With HSE06 hybrid DFT, we obtain for a chromium-on-germanium substitution (Cr(Ge)) in stannite copper zinc germanium selenide (1 in every 4 substituted) a computed maximum gap around the Fermi energy of 0.513 eV, a computed HOMO-LUMO gap of 0.513 eV, a net μ_spin per cell of 2 μ_B and a max. atomic spin moment ms of 2.857 μ_B. In experiments on undoped Cu2ZnGeSe4 (phase not stated), the band gap is 1.63 eV (direct).
With HSE06 hybrid DFT, we obtain for As substituting for N in β-TaNO (P21/c) (1 in 16) a computed maximum gap around the Fermi energy of 1.986 eV and a computed HOMO-LUMO gap of 1.986 eV. In the lab, undoped TaNO (P21/c) shows a band gap of 2.4 eV.
With r2SCAN+SOC, we obtain for a barium-on-tantalum substitution (Ba(Ta)) (site 2 of 2) in 6R-tantalum diselenide (No. 160) (1 in every 8 substituted) an average DOS within approximately ±0.4 eV of the Fermi level of 0.463 states/eV per atom.
With r2SCAN meta-GGA, we obtain for a tin-on-niobium substitution (Sn(Nb)) in anti-NiAs-type niobium nitride (1 in every 18 substituted) an average DOS within approximately ±0.4 eV of the Fermi level of 0.232 states/eV per atom.
With PET-MAD-S 1.6 (machine-learned potential), we obtain for CaIrGa4 (No. 51) (remark: without LO-TO splitting) a highest Γ-point phonon frequency of 324 cm^-1.
Calculations on Hf2Si (I4/mcm) with DFT (PBEsol) yield an average DOS within approximately ±0.4 eV of the Fermi level of 0.467 states/eV per atom.
Calculations on ZrRu35 (No. 187) with optB88-vdW yield an average DOS within approximately ±0.4 eV of the Fermi level of 0.860 states/eV per atom.
With r2SCAN meta-GGA, we obtain for La2Rh3Zn (No. 166) an average DOS within approximately ±0.4 eV of the Fermi level of 0.440 states/eV per atom.